Relaxed structures from a DFT study of Ru(cod)(CO)3 adsorbed on Ru(0001) precovered with 10.1 H per nm²

They can include metastable forms and reference structures, such as a clean host or a free molecule. Learned potentials proposed many of the starting structures, and made any amorphous part.

A slab (H16Ru100), relaxed in rev-vdW-DF2 with the first 50 atoms held:
116
Lattice="13.5531 0 0 -6.7765 11.7373 0 0 0 27.5" pbc="T T F"
Ru 0 1.565 6
Ru 2.711 1.565 6
Ru 5.421 1.565 6
Ru 8.132 1.565 6
Ru 10.842 1.565 6
Ru -1.355 3.912 6
Ru 1.355 3.912 6
Ru 4.066 3.912 6
Ru 6.777 3.912 6
Ru 9.487 3.912 6
Ru -2.711 6.26 6
Ru 0 6.26 6
Ru 2.711 6.26 6
Ru 5.421 6.26 6
Ru 8.132 6.26 6
Ru -4.066 8.607 6
Ru -1.355 8.607 6
Ru 1.355 8.607 6
Ru 4.066 8.607 6
Ru 6.776 8.607 6
Ru -5.421 10.955 6
Ru -2.711 10.955 6
Ru 0 10.955 6
Ru 2.711 10.955 6
Ru 5.421 10.955 6
Ru 1.355 0.782 8.138
Ru 4.066 0.782 8.138
Ru 6.777 0.782 8.138
Ru 9.487 0.782 8.138
Ru 12.198 0.782 8.138
Ru 0 3.13 8.138
Ru 2.711 3.13 8.138
Ru 5.421 3.13 8.138
Ru 8.132 3.13 8.138
Ru 10.843 3.13 8.138
Ru -1.355 5.477 8.138
Ru 1.355 5.477 8.138
Ru 4.066 5.477 8.138
Ru 6.777 5.477 8.138
Ru 9.487 5.477 8.138
Ru -2.711 7.825 8.138
Ru 0 7.825 8.138
Ru 2.711 7.825 8.138
Ru 5.421 7.825 8.138
Ru 8.132 7.825 8.138
Ru -4.066 10.172 8.138
Ru -1.355 10.172 8.138
Ru 1.355 10.172 8.138
Ru 4.066 10.172 8.138
Ru 6.777 10.172 8.138
Ru 4.064 3.915 10.25
Ru -0.001 1.566 10.267
Ru 2.711 1.565 10.264
Ru 5.428 1.566 10.257
Ru 8.134 1.56 10.273
Ru 10.843 1.567 10.258
Ru -1.354 3.912 10.265
Ru 1.356 3.911 10.268
Ru 6.775 3.913 10.271
Ru 9.487 3.911 10.267
Ru -2.708 6.259 10.266
Ru 0.003 6.259 10.266
Ru 2.716 6.263 10.258
Ru 5.414 6.263 10.256
Ru 8.13 6.263 10.269
Ru -4.064 8.604 10.261
Ru -1.351 8.607 10.272
Ru 1.358 8.605 10.256
Ru 4.065 8.608 10.266
Ru 6.774 8.606 10.251
Ru -5.424 10.958 10.26
Ru -2.71 10.954 10.274
Ru 0.006 10.951 10.264
Ru 2.714 10.954 10.259
Ru 5.423 10.953 10.263
Ru 4.095 0.773 12.342
Ru 1.378 5.503 12.342
Ru 4.068 5.491 12.343
Ru 6.764 5.489 12.335
Ru 2.723 7.814 12.32
Ru 5.404 7.812 12.346
Ru 4.059 10.173 12.325
Ru 12.178 0.746 12.365
Ru 1.377 0.775 12.387
Ru 6.735 0.778 12.366
Ru 9.511 0.756 12.369
Ru 0.027 3.14 12.392
Ru 2.728 3.14 12.366
Ru 5.4 3.124 12.363
Ru 8.11 3.137 12.394
Ru 10.842 3.108 12.389
Ru -1.337 5.49 12.393
Ru 9.465 5.491 12.39
Ru -2.729 7.835 12.391
Ru 0.035 7.823 12.367
Ru 8.111 7.84 12.363
Ru -4.05 10.179 12.357
Ru -1.351 10.199 12.371
Ru 1.372 10.161 12.363
Ru 6.767 10.161 12.361
H 6.736 2.347 13.435
H 9.495 2.333 13.418
H 12.19 2.333 13.408
H 1.372 2.357 13.435
H 4.069 3.932 13.447
H 0.021 4.712 13.425
H 8.105 4.705 13.432
H 10.841 4.693 13.404
H -1.339 7.044 13.415
H 9.465 7.055 13.437
H 6.743 8.604 13.442
H -2.723 9.396 13.429
H 0.051 9.389 13.424
H -4.062 11.736 13.429
H 1.379 11.705 13.406
H 6.752 11.706 13.425
